{"formula": "Cs2TiBr4I2", "sg": "Immm", "xc": "DFT (r2SCAN)", "remark": "doubtful", "electron effective mass [m_e]": 2.11}
{"formula": "Hf3Ni4Zn2 intermetallic", "sg": "#12", "xc": "DFT-PBEsol", "volume [Å³/atom]": 14.6}
{"formula": "In3GaBSb5", "sg": "#160", "case": "uniaxial strain ε = -3% along [0001]", "xc": "DFT (r2SCAN)", "volume [Å³/atom]": 30.1}
{"formula": "ZrTa4Mo", "sg": "Amm2", "case": "+3% biaxial strain in the (010) plane, other dimensions held", "xc": "DFT (r2SCAN)", "density of states within about 0.2 eV of the Fermi level [states/eV per atom]": 1.301, "energy relative to the unstrained cell [meV/atom]": 36.82, "mean in-plane stress, positive in tension [GPa]": 10.09}
{"formula": "TiMn2Fe5 intermetallic", "sg": "#139", "case": "P = 10 GPa", "xc": "DFT (r2SCAN)", "remark": "doubtful", "volume [Å³/atom]": 11.6}
{"formula": "CoPt2Ni3Si6", "sg": "P4mm", "case": "+1% uniaxial strain along [110]", "xc": "MACE-MPA-0 (machine-learned potential)", "volume [Å³/atom]": 12.7}
{"formula": "Ti6RuTeSe", "sg": "P-6", "xc": "DFT-PBEsol", "formation energy [eV/atom]": -0.58}
{"formula": "Ga2Al5P4As3", "sg": "#160", "xc": "DFT (r2SCAN)", "volume [Å³/atom]": 21.4}
{"formula": "Cd5S2Se2Te", "sg": "#2", "xc": "hybrid DFT (HSE06)", "density of states within about 0.4 eV of the Fermi level [states/eV per atom]": 0.055}
{"formula": "scandium tin oxide (Sc3SnO2)", "sg": "#194", "case": "+1.5% shear deformation between [0001] and [1-100]", "xc": "DFT (r2SCAN)", "mean distance to the nearest neighbour [Å]": 2.361, "shortest distance from Sn to its first shell of neighbours [Å]": 2.985, "longest distance from Sn to its first shell of neighbours [Å]": 3.219}
{"formula": "ErSeBr", "sg": "#59", "xc": "rVV10", "remark": "not the ground state", "density [g/cm³]": 5.894, "mean distance to the nearest neighbour [Å]": 2.827, "lattice constant b [Å]": 5.658, "mean distance from the Br site to its 2 nearest neighbours [Å]": 2.816}
{"formula": "MgSc2SiS6", "sg": "#148", "xc": "DFT (r2SCAN)", "formation energy [eV/atom]": -1.50}
{"formula": "Sc2AuAl intermetallic", "sg": "#123", "xc": "hybrid DFT (HSE06)", "formation energy [eV/atom]": -0.66}
{"formula": "Ge2MnSe4", "sg": "#12", "case": "120° magnetic spiral", "xc": "optB86b-vdW", "calculated band gap [eV]": 0.00}
{"formula": "tantalum vanadium platinum antimonide (Ta5VPtSb)", "sg": "#25", "xc": "DFT-PBEsol", "bulk modulus [GPa]": 214}
{"formula": "CsICl6", "sg": "#148", "case": "(0001) plane strained biaxially by -3%", "xc": "DD-RSH-CAM", "calculated band gap [eV]": 4.34}
{"formula": "Pt4MgGa5", "sg": "Cm", "xc": "HSEsol", "volume [Å³/atom]": 16.2}
{"formula": "Zr2Ag2Mg3Sn intermetallic", "sg": "#69", "xc": "DFT (LDA)", "remark": "doubtful: it includes the strain energy of another functional's geometry", "formation energy [eV/atom]": -0.18}
{"formula": "Hf5Cd3", "sg": "P4/mmm", "xc": "rSCAN", "calculated band gap [eV]": 0.00}
{"formula": "SrMgAg2Au3 intermetallic", "sg": "#5", "case": "constrained to the CaMgAg2Au3 lattice", "xc": "DFT-PBEsol", "density of states within about 0.2 eV of the Fermi level [states/eV per atom]": 0.342, "shear modulus (Hill average) [GPa]": 32.60, "Young's modulus (Hill average) [GPa]": 88.81, "Poisson's ratio (Hill average)": 0.362, "longitudinal speed of sound in a polycrystal [km/s]": 3.627, "transverse speed of sound in a polycrystal [km/s]": 1.685}
{"formula": "CdPbF6", "sg": "R-3", "case": "at 6 GPa", "xc": "hybrid DFT (HSE06)", "volume [Å³/atom]": 13.8}
{"formula": "Tl2FeFCl3", "sg": "#71", "xc": "CHGNet 0.3.0 (machine-learned potential)", "remark": "not the ground state; without LO-TO splitting", "highest zone-center phonon [cm-1]": 369}
{"formula": "D023 Pd3In", "case": "(001) plane strained biaxially by +1%", "xc": "DFT (LDA)", "remark": "doubtful: the average over energy may be far from the value at the Fermi level itself, and can even change the other way", "density of states within about 0.2 eV of the Fermi level [states/eV per atom]": 0.417}
{"formula": "TaCu3Al intermetallic", "sg": "#63", "xc": "MACE-MPA-0 (machine-learned potential)", "remark": "doubtful: it relaxed to a cell whose proportions differ from the given one's by over 8%", "shear modulus (Hill average) [GPa]": 46.41, "Young's modulus (Hill average) [GPa]": 126.1, "Poisson's ratio (Hill average)": 0.358, "longitudinal speed of sound in a polycrystal [km/s]": 4.689, "transverse speed of sound in a polycrystal [km/s]": 2.205, "elastic Debye temperature [K]": 307.6}